Computed values

Task: estimate the r2SCAN result for Pt6CuSn (Fm-3m, #225).
Answer: DOS at EF with SOC 0.85 per eV per atom

Q: What does r2SCAN + spin-orbit coupling give for Cs3La(AsO4)2 (P-3m1, #164)?
A: The spin-orbit-induced spin splitting in the valence band is 0.00 meV, the spin-splitting parameter α of the valence band is 0.00 eV Å, the conduction-band spin splitting Δc is 0.00 meV and the conduction band spin splitting parameter αc is 0.00 eV Å.